With HSE06 with spin-orbit coupling, we obtain for CaZrSb (No. 129) a spin–orbit lowering of the HSE06 gap E_g of 0.00 eV. With HSE06 with spin-orbit coupling, we obtain for Hf2CSb (P63/mmc) a spin–orbit lowering of the HSE06 gap E_g of 0.00 eV and a non-SOC HSE06 bandgap of 0.00 eV.